DFT results

wurtzite GaN co-doped with Mg (25% of cation sites) and Hf (25% of cation sites), σ = 0, Ga$_{24}$Mg$_{12}$Hf$_{12}$N$_{48}$ SQS (one configuration), homogeneous P reversal, wurtzite → h-BN-like → inverted wurtzite
functional: DFT (LDA)
remark: not checked against measurements
energy barrier for polarization reversal: 100.9 meV per formula unit
E$_{reversed}$ − E$_{initial}$ (dopants fixed in place): -3.1 meV per formula unit
spontaneous polarization P$_s$ (half the switched charge along c): 110.7 μC/cm2

Ba-substituted polar orthorhombic ZrO$_2$ with Ba on 3.12% of cation sites and 1.56% of the O sites vacant to compensate it, (111) layer under equibiaxial strain of -2%, one Zr$_{31}$BaO$_{63}$ special quasi-random cell, domain-wall-free switching through Pbcm with oxygen displaced across the cation layers
functional: r2SCAN+rVV10
remark: not checked against measurements
energy barrier for polarization reversal: 108.8 meV per formula unit
E$_{reversed}$ − E$_{initial}$ (dopants fixed in place): -5.6 meV per formula unit
spontaneous polarization P$_s$ (half the switched charge along c): 60.5 μC/cm2
OOP spontaneous polarization: 36.1 μC/cm2

polar Pca2₁ phase of HfO$_2$ with 6.25 cat.% Ti, (001) layer under equibiaxial strain of -3%, one Hf$_{30}$Ti$_2$O$_{64}$ special quasi-random cell, domain-wall-free switching through Pbcm with oxygen displaced across the cation layers
functional: HSE06 on r2SCAN+rVV10 geometries
remark: not checked against measurements
energy barrier for polarization reversal: 122.6 meV per formula unit

wz-GaN with a cation-site Er concentration of 4.17%, stress-free, single Ga$_{46}$Er$_2$N$_{48}$ special quasirandom structure, lowest-barrier path found without constraints for polarization reversal in 48 formula units
functional: r2SCAN+rVV10
remark: not checked against measurements
energy barrier for polarization reversal: 113.3 meV per formula unit

polar Pca2₁ phase of ZrO$_2$ with 6.25 cat.% Ge, (001) epitaxial film, biaxial strain of +2%, alloy modelled by one Zr$_{30}$Ge$_2$O$_{64}$ SQS, spatially uniform switching via a tetragonal structure
functional: HSE06 on r2SCAN+rVV10 geometries
remark: not checked against measurements; the path passes a structure below both polar states
energy barrier for polarization reversal: 5.2 meV per formula unit

wz-Ga$_{0.75}$Sc$_{0.25}$N with a cation-site In concentration of 16.7%, σ = 0, Ga$_{28}$Sc$_{12}$In$_8$N$_{48}$ SQS (one configuration), homogeneous P reversal, wurtzite → h-BN-like → inverted wurtzite
functional: r2SCAN+rVV10
remark: not checked against measurements
energy barrier for polarization reversal: 242.9 meV per formula unit
E$_{reversed}$ − E$_{initial}$ (dopants fixed in place): 1.7 meV per formula unit
spontaneous polarization P$_s$ (half the switched charge along c): 117.4 μC/cm2

polar orthorhombic (Pca21) Hf0.5Zr0.5O2 with Ge on 6.25% of the cation sites, stress-free, one quasi-random Hf15Zr15Ge2O64 cell, uniform polarization reversal with oxygen crossing the cation planes, through Pbcm
functional: DFT-PBEsol
remark: not checked against measurements
energy barrier for polarization reversal: 157.6 meV per formula unit
E$_{reversed}$ − E$_{initial}$ (dopants fixed in place): 0.5 meV per formula unit
spontaneous polarization P$_s$ (half the switched charge along c): 76.0 μC/cm2

wz-AlN with a cation-site B concentration of 25%, stress-free, single Al$_{36}$B$_{12}$N$_{48}$ special quasirandom structure, lowest-barrier path found without constraints for polarization reversal in 48 formula units
functional: DFT (LDA)
remark: not checked against measurements
energy barrier for polarization reversal: 69.8 meV per formula unit

polar orthorhombic (Pca21) HfO2 with Y on 6.25% of the cation sites and compensating vacancies on 1.56% of the O sites, stress-free, one quasi-random Hf30Y2O63 cell, uniform polarization reversal with oxygen crossing the cation planes, through Pbcm
functional: HSE06 on r2SCAN+rVV10 geometries
remark: not checked against measurements
energy barrier for polarization reversal: 193.0 meV per formula unit

polar orthorhombic (Pca21) Hf$_{0.5}$Zr$_{0.5}$O$_2$, (111) epitaxial film, biaxial strain of +3%, alloy modelled by one Hf$_{16}$Zr$_{16}$O$_{64}$ SQS, spatially uniform switching via a tetragonal structure
functional: DFT-PBEsol
remark: not checked against measurements; the tetragonal structure is no minimum here, so the path may pass by others
energy barrier for polarization reversal: 28.7 meV per formula unit
spontaneous polarization P$_s$ (half the switched charge along c): 44.3 μC/cm2

polar orthorhombic (Pca21) Hf0.5Zr0.5O2 with In on 12.5% of the cation sites and Ta on 12.5% of the cation sites, stress-free, one quasi-random Hf12Zr12In4Ta4O64 cell, uniform polarization reversal with oxygen crossing the cation planes, through Pbcm
functional: HSE06 on r2SCAN+rVV10 geometries
remark: not checked against measurements
energy barrier for polarization reversal: 168.3 meV per formula unit

polar orthorhombic (Pca21) ZrO2 with In on 6.25% of the cation sites and Nb on 6.25% of the cation sites, stress-free, one quasi-random Zr28In2Nb2O64 cell, uniform polarization reversal through the tetragonal structure
functional: r2SCAN+rVV10
remark: not checked against measurements
energy barrier for polarization reversal: 37.6 meV per formula unit
E$_{reversed}$ − E$_{initial}$ (dopants fixed in place): -0.9 meV per formula unit
spontaneous polarization P$_s$ (half the switched charge along c): 53.6 μC/cm2